According to r2SCAN+rVV10, K4ZnBi2 (C2221) has a hole mass (along c) of 0.97 m_e, a hole mass (along b) of 2.7 m_e and a hole mass (along a) of 5.4 m_e. According to r2SCAN+rVV10, Rb2SnBr2Cl2 (I4/mmm) has a hole mass (in the ab plane) of 0.14 m_e. At the r2SCAN+rVV10 level, BaSr3Zr4Se12 (Pm) shows a hole mass (at 2° from the normal to the bc plane) of 0.31 m_e, a hole mass (along b) of 0.48 m_e and a hole mass (at 2° from c) of 1.6 m_e. According to r2SCAN+rVV10, Cs3As2Br6Cl3 (P-3m1) has a hole mass (in the ab plane) of 2.5 m_e and a hole mass (along c) of 0.49 m_e. According to r2SCAN+rVV10, Ga2 S2 Te2 Zn1 (C2) has a hole mass (along a) of 0.14 m_e, a hole mass (along b) of 1.3 m_e and a hole mass (normal to the ab plane) of 9.3 m_e. At the r2SCAN+U level, Fe3 Mn2 Ni1 O24 P6 (P1) shows a hole mass (at 12° from [011]) of 2.9 m_e, a hole mass (at 7° from [01−1]) of 8.2 m_e and a hole mass (at 11° from the normal to the bc plane) of 13 m_e. According to DFT-r2SCAN, Bi5 Cu1 S8 (C2) has a hole mass (along a) of 0.46 m_e, a hole mass (along b) of 0.63 m_e and a hole mass (normal to the ab plane) of 3.0 m_e. At the r2SCAN+U level, Mn1 Ni1 O8 P2 (R3) shows a hole mass (in the ab plane) of 14 m_e and a hole mass (along c) of 31 m_e. According to r2SCAN+U, MgCrF6 (P312) has a hole mass (in the ab plane) of 7.6 m_e. According to r2SCAN+rVV10, I2 Mg2 Te1 (R-3m) has a hole mass (in the ab plane) of 0.70 m_e. At the DFT-r2SCAN level, B9 Ba3 Lu1 O18 (P6_3/m) shows a hole mass (in the ab plane) of 4.5 m_e and a hole mass (along c) of 19 m_e. At the r2SCAN+rVV10 level, C14H12AgN3O5 (P-1) shows a hole mass (at 3° from a) of 21 m_e and a hole mass (along c) of 31 m_e. At the r2SCAN+rVV10 level, Ba4 P4 Ti1 (P4_2/nmc) shows a hole mass (in the ab plane) of 0.86 m_e and a hole mass (along c) of 0.80 m_e. According to DFT-r2SCAN, I1 K2 Na2 O6 (C2/m) has a hole mass (at 13° from [10−1]) of 13 m_e, a hole mass (along b) of 20 m_e and a hole mass (at 9° from [101]) of 31 m_e. According to r2SCAN+rVV10, C8H18N4O5 (C2) has a hole mass (along c) of 5.3 m_e, a hole mass (along b) of 13 m_e and a hole mass (along a) of 50 m_e. According to r2SCAN+rVV10, C32H30CoN2O10 (P-1) has a hole mass (at 4° from a) of 16 m_e.